r2SCAN predicts that Pd2PtB (space group Pmmn) has a Fermi-level density of states g(E_F) in the presence of SOC of 0.37 per eV per atom.

r2SCAN+rVV10 gives triclinic K₂Se₂SnTe (space group P1̄) an average net Bader charge per K atom of 0.82 e, an average net Bader charge per Sn atom of 1.04 e, an average net Bader charge per Te atom of -0.66 e and an average net Bader charge per Se atom of -1.01 e.

r2SCAN predicts that monoclinic O₃PbTi (space group P2/c) has a first-neighbor distance r(Ti–O) of 1.79 Å and a first-neighbor distance r(Pb–O) of 2.25 Å.

r2SCAN+U predicts that monoclinic Li₃NaNiO₆Te (space group C2) has a m_e* of 0.59 m0.

r2SCAN+rVV10 predicts that orthorhombic CaPdSb₂ (space group Cmcm) has a L* value of 74, a CIE a* of 1, a b* of 6 and a C*_ab of 6.

r2SCAN predicts that CsGaCr2O8 (space group C2/m) has a calculated bandgap energy of 2.69 eV.

r2SCAN predicts that monoclinic F₆Fr₃Ir (space group C2/m) has an Ir 5d PDOS per atom integrated over occupied states of 7.0, a centre of gravity of the occupied Ir 5d states with respect to the top of the valence band of -1.68 eV, a F 2p PDOS per atom integrated over occupied states of 5.7 and a centre of gravity of the occupied F 2p states with respect to the top of the valence band of -4.79 eV.

r2SCAN predicts that orthorhombic As₃BiPd₄ (space group Imm2) has a ρ × λ (worst axis) of 25.6 ×10⁻¹⁶ Ω m².

r2SCAN gives orthorhombic AsAu₆Cu₅ (space group Immm) an unscreened intraband plasma energy of 5.01 eV, a smallest eigenvalue of the unscreened plasma frequency tensor of 4.48 eV, a Q_LSP (−ε′/ε″) at 633 nm of 0.76, an absorptance averaged over the solar spectrum in the opaque limit of 29 %, a visible transmittance T_vis at a film thickness of 10 nm of 28 % and a hyperbolic bandwidth of 0.00 eV.

r2SCAN+U gives tetragonal AgCoF₆Sr (space group P4₂nm) a ΔH_f of -2.60 eV/atom.

r2SCAN+U predicts that monoclinic BrFeO₇Te₃ (space group P2₁/c) has a first-neighbor distance r(Fe–O) of 1.86 Å, a first-neighbor distance r(Te–O) of 1.87 Å and a first-neighbor distance r(Te–Br) of 3.16 Å.

r2SCAN predicts that tetragonal Fe₆IrRh (space group P4/mmm) has a reflection dip wavelength λ_dip of 410 nm and a R at the reflectance dip of 49 %.

HSE06 predicts that Li3La3PbSn2 (space group P-62m) has a calculated bandgap energy of 0.00 eV.

r2SCAN+rVV10 predicts that monoclinic Se₆Sn₂Ti (space group C2/m) has an incompressibility of 32 GPa.

r2SCAN+U gives orthorhombic O₇P₂V (space group Fdd2) a ∂E_g/∂p of -74.7 meV/GPa, a calculated V(dE_g/dV) of 3.23 eV, a calculated direct band gap deformation potential ∂E_g,dir/∂ln V of 3.20 eV, a logarithmic derivative of the magnetic moment with respect to volume of 0.10 and a K of 43.2 GPa.

r2SCAN gives TiTa2Ir9 (space group P4/mmm) a mean atomic volume of 14.6 A^3/atom.